Calculations on Cd<sub>4</sub>SSe<sub>2</sub>Te (space group Pmmm, #47) with PBEsol yield an enthalpy of formation of -0.41 eV atom⁻¹.
With PET-MAD-S 1.6 (machine-learned potential), we obtain for ScBN<sub>2</sub> (space group P3m1, #156) an enthalpy of formation of -0.86 eV atom⁻¹.